{"compound": "Zr (10-11)", "space_group": "P63/mmc", "system": "surface relaxed with 1×1 periodicity, 17.3 Å slab terminated at a 2.06 Å interplanar gap, Zr lying 0.37 Å inward of the highest surface atom", "method": "DFT (r2SCAN)", "remark": "r2SCAN probably overstates the clean faces' magnetism", "vertical shift from the bulk lattice site (positive towards the vacuum) [Å]": -0.07, "lateral displacement relative to the bulk-terminated position [Å]": 0.11, "shortest Zr-Zr interatomic distance [Å]": 3.13, "magnetic moment on the atom [μB]": 0.18}
{"compound": "C (10-10)", "space_group": "P63/mmc", "system": "graphitic structure, 17.0 Å slab, relaxed in the 1×1 cell, a cut that shares one atomic plane's atoms between the two sides, for the C atom 0.15 Å below the outermost atom", "method": "r2SCAN+rVV10", "remark": "may depend on the slab's thickness; the clean faces are a reconstruction, which may need heat to form", "vertical shift from the bulk lattice site (positive towards the vacuum) [Å]": -0.37, "lateral displacement relative to the bulk-terminated position [Å]": 0.91, "Bader charge [e]": -0.02, "shortest C-C interatomic distance [Å]": 1.426}
{"compound": "BeO (0001)", "space_group": "P63mc", "system": "21.9 Å wurtzite slab, 1×1 in-plane cell, relaxed, cut plane between layers 1.65 Å apart, Be/O-terminated, terminating O atom of the O face", "method": "DFT (r2SCAN)", "remark": "may depend on the slab's thickness", "vertical shift from the bulk lattice site (positive towards the vacuum) [Å]": -0.09, "lateral displacement relative to the bulk-terminated position [Å]": 0.00, "Bader charge [e]": -1.44, "shortest oxygen-beryllium distance [Å]": 1.588, "magnetic moment on the atom [μB]": 0.29}
{"compound": "TiB2 (11-20)", "space_group": "P6/mmm", "system": "isostructural with AlB2, relaxed (1×1) slab 16.6 Å thick, cleaved at a 1.51 Å layer spacing, top and bottom each terminated with Ti and B, for B lying 0.04 Å deeper than the outermost atom", "method": "DFT (r2SCAN)", "vertical shift from the bulk lattice site (positive towards the vacuum) [Å]": -0.03, "lateral displacement relative to the bulk-terminated position [Å]": 0.03, "Bader charge [e]": -0.74, "shortest B-B interatomic distance [Å]": 1.68}
{"compound": "SiC (10-10)", "space_group": "P63mc", "system": "wurtzite phase, slab thickness 18.6 Å, optimized in a 1×1 cell, interplanar distance 1.77 Å at the cut, each surface terminated by Si and C, Si site at a depth of 0.72 Å from the outermost atom", "method": "DFT (r2SCAN)", "vertical shift from the bulk lattice site (positive towards the vacuum) [Å]": 0.07, "lateral displacement relative to the bulk-terminated position [Å]": 0.06, "Bader charge [e]": 2.82, "shortest silicon-carbon distance [Å]": 1.816}
{"compound": "CdSe (10-10)", "space_group": "P63mc", "system": "wurtzite phase, slab thickness 18.8 Å, optimized in a 1×1 cell, interplanar distance 2.50 Å at the cut, each surface terminated by Cd and Se, Cd site at a depth of 1.34 Å from the outermost atom", "method": "DFT (r2SCAN)", "vertical shift from the bulk lattice site (positive towards the vacuum) [Å]": 0.12, "lateral displacement relative to the bulk-terminated position [Å]": 0.06, "Bader charge [e]": 0.79, "shortest cadmium-selenium distance [Å]": 2.63}
{"compound": "Pt2Si (001)", "space_group": "I4/mmm", "system": "relaxed 1×1 slab with Si and Pt terminations, thickness 17.9 Å, interlayer spacing at the cut 1.49 Å, Si-terminated side, Pt at a depth of 1.40 Å from the outermost atom", "method": "DFT (r2SCAN)", "vertical shift from the bulk lattice site (positive towards the vacuum) [Å]": 0.04, "lateral displacement relative to the bulk-terminated position [Å]": 0.00, "Bader charge [e]": -0.92, "shortest platinum-silicon distance [Å]": 2.416}
{"compound": "Pt3Ti (100)", "space_group": "Pm-3m", "system": "L12 structure, relaxed 1×1 slab of 15.7 Å, cleaved between planes 1.96 Å apart, terminated by Pt and Ti on one side and by Pt on the other, the outermost Pt atom on the Pt side", "method": "DFT (r2SCAN)", "vertical shift from the bulk lattice site (positive towards the vacuum) [Å]": -0.11, "lateral displacement relative to the bulk-terminated position [Å]": 0.00, "Bader charge [e]": -0.39, "shortest platinum-titanium distance [Å]": 2.607}
{"compound": "Ni", "space_group": "Fm-3m", "system": "step along [010] on the (100) surface, unreconstructed, one layer high, from the vicinal (401) surface with terraces 6.9 Å wide, mean over the Ni atoms with 8 neighbours within 2.94 Å", "method": "DFT (PBEsol)", "displacement u_⊥ from the bulk lattice site (normal to the vicinal plane, positive outwards) [Å]": -0.06, "mean bond-length relaxation (d − d_bulk)/d_bulk [%]": -1.3, "occupied d-band center relative to the Fermi level [eV]": -1.73, "magnetic moment on the atom [μB]": 0.73}
{"compound": "ZrAl3", "space_group": "I4/mmm", "system": "(101) surface, D023 structure, 15.6 Å slab, relaxed in the 1×1 cell, cut between atomic planes 0.49 Å apart, with Al outermost on both sides, on one of the slab's two faces, for the Zr atom 1.39 Å below the outermost atom", "method": "DFT (r2SCAN)", "vertical shift from the bulk lattice site (positive towards the vacuum) [Å]": 0.14, "lateral displacement relative to the bulk-terminated position [Å]": 0.04, "Bader charge [e]": 0.99, "shortest zirconium-aluminum distance [Å]": 2.872}
{"compound": "Co", "space_group": "Fm-3m", "system": "kink in a densely packed, square-faceted step of type A on the (111) facet, unreconstructed, from vicinal (659), kink spacing 8.6 Å, terrace width 8.1 Å, averaged over Co atoms with coordination number 10 (cutoff 2.94 Å)", "method": "DFT (PBEsol)", "displacement u_⊥ from the bulk lattice site (normal to the vicinal plane, positive outwards) [Å]": 0.04, "mean bond-length relaxation (d − d_bulk)/d_bulk [%]": -0.1, "occupied d-band center relative to the Fermi level [eV]": -2.14, "magnetic moment on the atom [μB]": 1.69}
{"compound": "NiSi2", "system": "open step along [11-2] on the (111) surface, fluorite structure, unreconstructed, terrace ending in a whole Si-Ni-Si layer, one layer high, from the vicinal (597) surface with terraces 13.3 Å wide, lowest-energy edge termination in PBEsol at midway chemical potentials, whose least coordinated atom is Si with 5 neighbours, stoichiometric, for the Si atom with 5 neighbours within 2.80 Å", "method": "DFT (PBEsol)", "displacement u_⊥ from the bulk lattice site (normal to the vicinal plane, positive outwards) [Å]": -0.08, "mean bond-length relaxation (d − d_bulk)/d_bulk [%]": -2.7}
{"compound": "HfB2 (10-10)", "space_group": "P6/mmm", "system": "AlB2 prototype, asymmetric slab 16.3 Å thick, relaxed (1×1) cell, interplanar gap at the cut 0.91 Å, Hf and B terminations, Hf site 1.54 Å beneath the outermost atom of the B-terminated surface", "method": "DFT (r2SCAN)", "remark": "r2SCAN probably overstates the clean faces' magnetism", "vertical shift from the bulk lattice site (positive towards the vacuum) [Å]": -0.02, "lateral displacement relative to the bulk-terminated position [Å]": 0.00, "Bader charge [e]": 1.65, "shortest hafnium-boron distance [Å]": 2.323}
{"compound": "W", "space_group": "Im-3m", "system": "step running along the [010] direction on the (100) facet, 8-fold coordinated W atom (neighbors within 3.28 Å) on the stepped (301) surface with 4.7 Å wide terraces and unreconstructed single-layer steps", "method": "DFT (PBEsol)", "displacement u_⊥ from the bulk lattice site (normal to the vicinal plane, positive outwards) [Å]": -0.20, "mean bond-length relaxation (d − d_bulk)/d_bulk [%]": -3.0, "occupied d-band center relative to the Fermi level [eV]": -2.27}
{"compound": "TaN (111)", "space_group": "Fm-3m", "system": "Ta atom 2.28 Å below the topmost atom on the Ta-terminated side of a relaxed 17.8 Å thick (1×1) slab, other side N-terminated, cleaved between planes 1.27 Å apart", "method": "DFT (r2SCAN)", "remark": "in r2SCAN the structure is unstable, or nearly so, even before it's strained; may depend on the slab's thickness; the slab may have begun to change phase, so it may depend on the thickness; the clean faces are a reconstruction, which may need heat to form; the slab has begun to turn into another phase", "vertical shift from the bulk lattice site (positive towards the vacuum) [Å]": 0.41, "lateral displacement relative to the bulk-terminated position [Å]": 1.77, "Bader charge [e]": 1.76, "shortest tantalum-nitrogen distance [Å]": 2.143}
{"compound": "Cu3Pd (100)", "space_group": "Pm-3m", "system": "L12 structure, 18.4 Å slab, relaxed in the 1×1 cell, cut between atomic planes 1.84 Å apart, with Cu outermost on one side and Cu and Pd on the other, on the side cut with Cu outermost, for the outermost Cu atom", "method": "DFT (r2SCAN)", "vertical shift from the bulk lattice site (positive towards the vacuum) [Å]": -0.03, "lateral displacement relative to the bulk-terminated position [Å]": 0.00, "Bader charge [e]": 0.05, "shortest copper-palladium distance [Å]": 2.556}
{"compound": "MoP (10-11)", "space_group": "P-6m2", "system": "WC-type, 16.8 Å thick, relaxed p(1×1) cell, d(cut) = 1.75 Å, Mo termination opposite P termination, Mo side, Mo at 0.65 Å below the surface-most atom", "method": "DFT (r2SCAN)", "remark": "r2SCAN probably overstates the clean faces' magnetism", "vertical shift from the bulk lattice site (positive towards the vacuum) [Å]": -0.40, "lateral displacement relative to the bulk-terminated position [Å]": 1.74, "Bader charge [e]": 0.82, "shortest molybdenum-phosphorus distance [Å]": 2.457, "magnetic moment on the atom [μB]": 0.73}
{"compound": "TiAl3 (101)", "space_group": "I4/mmm", "system": "Al3Ti-type (D0_22), relaxed 1×1 slab of 17.4 Å, cut across a 0.87 Å interlayer spacing, Al termination on both faces, on one face the Ti site 0.77 Å under the topmost atom", "method": "DFT (r2SCAN)", "remark": "r2SCAN probably overstates the clean faces' magnetism", "vertical shift from the bulk lattice site (positive towards the vacuum) [Å]": 0.04, "lateral displacement relative to the bulk-terminated position [Å]": 0.01, "Bader charge [e]": 0.87, "shortest titanium-aluminum distance [Å]": 2.713, "magnetic moment on the atom [μB]": 0.75}
{"compound": "BaSnO3 (100)", "space_group": "Pm-3m", "system": "cubic perovskite structure, 16.5 Å slab, relaxed in the 1×1 cell, cut between atomic planes 2.07 Å apart, with Ba and O outermost on one side and Sn and O on the other, on the side cut with Ba and O outermost, for the outermost O atom", "method": "DFT (r2SCAN)", "remark": "may depend on the slab's thickness", "vertical shift from the bulk lattice site (positive towards the vacuum) [Å]": -0.02, "lateral displacement relative to the bulk-terminated position [Å]": 0.00, "Bader charge [e]": -1.41, "shortest oxygen-tin distance [Å]": 2.037}
{"compound": "NiAl", "space_group": "Pm-3m", "system": "kink in a step parallel to the [1-11] direction on the (110) facet, non-reconstructed vicinal (10 7 -2), kinks 11.6 Å apart, terraces 8.5 Å wide, Al-rich kink (ΔN_Al = +0.5 vs. crystal plus terraces), Al site with CN = 11 (cutoff 2.98 Å)", "method": "DFT (PBEsol)", "displacement u_⊥ from the bulk lattice site (normal to the vicinal plane, positive outwards) [Å]": 0.12, "mean bond-length relaxation (d − d_bulk)/d_bulk [%]": 0.8}
{"compound": "Pt", "space_group": "Fm-3m", "system": "kink in the close-packed type-B ledge, whose riser is a triangular microfacet, on the (111) surface, unreconstructed, from vicinal (9 11 5), kink spacing 6.9 Å, terrace width 8.0 Å, averaged over Pt atoms with coordination number 9 (cutoff 3.32 Å)", "method": "DFT (PBEsol)", "displacement u_⊥ from the bulk lattice site (normal to the vicinal plane, positive outwards) [Å]": 0.01, "mean bond-length relaxation (d − d_bulk)/d_bulk [%]": -0.8, "occupied d-band center relative to the Fermi level [eV]": -2.84}
{"compound": "Cu3Au (100)", "space_group": "Pm-3m", "system": "L12 structure, 18.7 Å slab, relaxed in the 1×1 cell, cut between atomic planes 1.87 Å apart, with Cu outermost on one side and Cu and Au on the other, on the side cut with Cu and Au outermost, for the Cu atom 0.11 Å below the outermost atom", "method": "DFT (r2SCAN)", "vertical shift from the bulk lattice site (positive towards the vacuum) [Å]": -0.11, "lateral displacement relative to the bulk-terminated position [Å]": 0.00, "Bader charge [e]": 0.21, "shortest Cu-Cu interatomic distance [Å]": 2.553}
{"compound": "Al", "space_group": "Fm-3m", "system": "kink in a densely packed, square-faceted step of type A on the (111) facet, non-reconstructed (9 7 13) vicinal model, 7.1 Å between kinks, 9.5 Å terraces, Al site with CN = 7 for r_cut = 3.41 Å", "method": "DFT (PBEsol)", "displacement u_⊥ from the bulk lattice site (normal to the vicinal plane, positive outwards) [Å]": -0.06, "mean bond-length relaxation (d − d_bulk)/d_bulk [%]": -1.4}
{"compound": "VAl3", "space_group": "I4/mmm", "system": "(101) surface, D022 structure, 17.0 Å slab, relaxed in the 1×1 cell, cut between atomic planes 0.85 Å apart, with Al outermost on both sides, on one of the slab's two faces, for the Al atom 1.74 Å below the outermost atom", "method": "DFT (r2SCAN)", "remark": "r2SCAN probably overstates the clean faces' magnetism", "vertical shift from the bulk lattice site (positive towards the vacuum) [Å]": 0.09, "lateral displacement relative to the bulk-terminated position [Å]": 0.03, "Bader charge [e]": -0.14, "shortest Al-Al interatomic distance [Å]": 2.69, "magnetic moment on the atom [μB]": 0.05}
{"compound": "RuAl", "space_group": "Pm-3m", "system": "kink in a step parallel to the [1-11] direction on the (110) facet, non-reconstructed vicinal (6 5 -2), kinks 8.6 Å apart, terraces 8.0 Å wide, Al-rich kink (ΔN_Al = +0.5 vs. crystal plus terraces), Al site with CN = 8 (cutoff 3.09 Å)", "method": "DFT (PBEsol)", "displacement u_⊥ from the bulk lattice site (normal to the vicinal plane, positive outwards) [Å]": -0.09, "mean bond-length relaxation (d − d_bulk)/d_bulk [%]": -1.5}
{"compound": "ScN (100)", "space_group": "Fm-3m", "system": "slab thickness 15.7 Å, 1×1 surface unit cell, geometry optimized, interplanar distance at the cut 2.25 Å, mixed Sc/N termination on both faces, uppermost N atom", "method": "DFT (r2SCAN)", "vertical shift from the bulk lattice site (positive towards the vacuum) [Å]": -0.06, "lateral displacement relative to the bulk-terminated position [Å]": 0.00, "Bader charge [e]": -1.88, "shortest nitrogen-scandium distance [Å]": 2.19}
{"compound": "Ti", "space_group": "P63/mmc", "system": "open step along [1-100] on the (0001) surface, unreconstructed, one layer high, from the vicinal (11-29) surface with terraces 6.5 Å wide, mean of two alternating steps, mean over the Ti atoms with 6 neighbours within 3.41 Å", "method": "DFT (PBEsol)", "displacement u_⊥ from the bulk lattice site (normal to the vicinal plane, positive outwards) [Å]": -0.19, "mean bond-length relaxation (d − d_bulk)/d_bulk [%]": -3.5, "occupied d-band center relative to the Fermi level [eV]": -0.90}
{"compound": "PtSe2 (0001)", "space_group": "P-3m1", "system": "1T polytype, 21.2 Å slab relaxed in a 1×1 surface cell, cleaved between atomic planes 2.70 Å apart, Se-terminated on both sides, Pt atom 1.31 Å below the topmost atom", "method": "r2SCAN+rVV10", "vertical shift from the bulk lattice site (positive towards the vacuum) [Å]": 0.01, "lateral displacement relative to the bulk-terminated position [Å]": 0.00, "Bader charge [e]": 0.16, "shortest platinum-selenium distance [Å]": 2.51}
{"compound": "AlN (11-22)", "space_group": "P63mc", "system": "wurtzite structure, 18.4 Å slab, relaxed in the 1×1 cell, a corrugated cut whose sides interlock by 0.31 Å, with Al outermost on one side and N on the other, on the side cut with Al outermost, for the Al atom 0.93 Å below the outermost atom", "method": "DFT (r2SCAN)", "remark": "may depend on the slab's thickness", "vertical shift from the bulk lattice site (positive towards the vacuum) [Å]": 0.07, "lateral displacement relative to the bulk-terminated position [Å]": 0.15, "Bader charge [e]": 2.03, "shortest aluminum-nitrogen distance [Å]": 1.833, "magnetic moment on the atom [μB]": 0.04}
{"compound": "WSi2", "system": "step running along the [1-11] direction on the (110) facet, single-layer step on vicinal C11b (4 3 -1), unreconstructed, L_terrace = 13.7 Å, PBEsol second-lowest-energy termination at midpoint chemical potentials, least-coordinated Si with CN 5, excess of 1 Si atom per step period, value for the Si atom with 7 neighbours within 3.13 Å", "method": "DFT (PBEsol)", "displacement u_⊥ from the bulk lattice site (normal to the vicinal plane, positive outwards) [Å]": -0.02, "mean bond-length relaxation (d − d_bulk)/d_bulk [%]": -0.1}
{"compound": "SiO2", "space_group": "P41212", "system": "(101) surface, α-cristobalite structure, 16.1 Å slab, relaxed in the 1×1 cell, cut between atomic planes 0.43 Å apart, with O outermost on both sides, for the Si atom 1.05 Å below the outermost atom", "method": "DFT (r2SCAN)", "remark": "may depend on the slab's thickness; the slab may have begun to change phase, so it may depend on the thickness; the clean faces are a reconstruction, which may need heat to form", "vertical shift from the bulk lattice site (positive towards the vacuum) [Å]": 0.01, "lateral displacement relative to the bulk-terminated position [Å]": 1.37, "Bader charge [e]": 3.23, "shortest silicon-oxygen distance [Å]": 1.617}
{"compound": "BeSe", "space_group": "F-43m", "system": "(111) surface, 20.9 Å slab, relaxed in the 1×1 cell, cut between atomic planes 2.24 Å apart, with Be outermost on one side and Se on the other, on the side cut with Se outermost, for the outermost Se atom", "method": "DFT (r2SCAN)", "remark": "may depend on the slab's thickness", "vertical shift from the bulk lattice site (positive towards the vacuum) [Å]": 0.10, "lateral displacement relative to the bulk-terminated position [Å]": 0.00, "Bader charge [e]": -1.27, "shortest selenium-beryllium distance [Å]": 2.264, "magnetic moment on the atom [μB]": 0.04}